Computed values

According to DFT (r2SCAN), Sc5MgCo4 intermetallic [P4/mmm] has a net magnetic moment μ of 0.14 μB per atom.

At the DFT (r2SCAN) level, the vanadium ruthenium germanide V12RuGe3 [Pmmm] shows a density of states at the Fermi level of 0.91 per eV per atom.